Calculated properties

zinc-blende AlP (F-43m), interstitial Si, charge +2 by DFT-HSE06 (remark: its small supercell probably lowers the symmetry; rough, as an atom is too loosely held to be harmonic) => stretching force constant between Si and Al (the nearest Al) 5.1 eV/Å², stretching force constant between Si and Al (the 2nd to 4th nearest Al) 4.8 eV/Å², stretching force constant between Si and P (the 3 nearest P) 0.3 eV/Å², stretching force constant between Si and P (the 4th to 6th nearest P) 0.1 eV/Å²